According to r2SCAN meta-GGA, triclinic Ge23Se in P1, #1 (middle pair) has a minimum Se–Se separation of 3.616 angstrom. According to r2SCAN meta-GGA, the neutral Ti vacancy (V_Ti) (13-fold site) in hexagonal Ti6Al2P in P-62m, #189 (54-atom cell, chemical potentials of the pure elements) has a formation energy of 3.02 eV. According to r2SCAN+rVV10, WMo2STeSe4 in Cm (remark: doubtful) has a m_e* of 0.61 m₀. According to PET-MAD-S 1.6+D3(BJ) (machine-learned potential), trigonal HgZn2S2Se in P3m1, #156 (remark: without LO-TO splitting) has a highest phonon wavenumber at q = 0 (without LO–TO splitting) of 326 1/cm.